Simulation summary

When 1,2,4-triazole adsorbed on bare Cu2O(111) (coverage 0.81 per nm², intact) is calculated with ωB97M-V//r2SCAN+rVV10, the adsorption energy (negative if bound) is -2.09 eV. When SnCl4 adsorbed on α-quartz SiO2(0001) with 9.7 geminal silanols per nm² (coverage 0.70 per nm², intact) is calculated with ωB97M-V//r2SCAN+rVV10 (remark: the same calculation in r2SCAN+rVV10 missed its lab check), the adsorption energy (negative if bound) is -0.64 eV. When SiH3(NEt2) adsorbed on β-Si3N4(0001) with 6.0 NH2 and 6.0 NH per nm² (coverage 0.67 per nm², intact) is calculated with HSE06-D3//r2SCAN+rVV10 (remark: not checked against measurements), the adsorption energy (negative if bound) is -0.59 eV. We ran r2SCAN+rVV10//rev-vdW-DF2 on Ir(acac)(CO)2 adsorbed on Ir(111) precovered with 5.6 CO per nm² (1.61 nm² cell, acac: acetylacetonate) (remark: the same calculation in rev-vdW-DF2 missed its lab check on clean surfaces) and found that its adsorption energy (negative if bound) is -2.68 eV and its change in adsorption energy from the clean surface (positive if weaker) is 0.89 eV. When N(CH3)3 adsorbed on Mo(110) is calculated with r2SCAN+rVV10//rev-vdW-DF2 (remark: the same calculation in rev-vdW-DF2 missed its lab check), the adsorption energy (negative if bound) is -1.34 eV and the formation energy (against CH4(g), NH3(g) and H2(g)) is 1.62 eV. We ran RPA+rSE@PBEsol//r2SCAN+rVV10 on hydroxylated monoclinic ZrO2(-111) (4.5 bridging OH per nm²) with adsorbed WF6 (coverage 0.75 per nm², intact) (remark: not checked against measurements; a bond of the surface opens) and found that its adsorption energy (negative if bound) is -2.47 eV. When H2 on PF3-precovered Rh(111) (3.0 PF3/nm²) (1.01 nm² cell) is calculated with optB88-vdW//rev-vdW-DF2 (remark: the same calculation in rev-vdW-DF2 missed its lab check on clean surfaces; it may split as it lands), the adsorption energy (negative if bound) is -0.40 eV and the change in adsorption energy from the clean surface (positive if weaker) is -0.01 eV. We ran rev-vdW-DF2 on (3-aminopropyl)triethoxysilane adsorbed on TiN(111), with a full layer of O in the places of the next N (coverage 0.68 per nm², intact) (remark: not checked against measurements; an idealized termination; a bond of the surface opens) and found that its adsorption energy (negative if bound) is -1.73 eV.